DFT results

Crystal	Space group	System	Functional	Remark	Q (V_Ir mechanism, equilibrium, Ir-rich, from the most stable site) [eV]	Q (V_Ir mechanism, equilibrium, O-rich, from the most stable site) [eV]
tetragonal iridium(IV) oxide (IrO2)	No. 136	solute In atoms, rich limits set by the pure elements or spontaneous vacancies, ignoring other compounds	RPBE on r2SCAN geometries	the same calculation in r2SCAN missed its lab check	6.19	4.37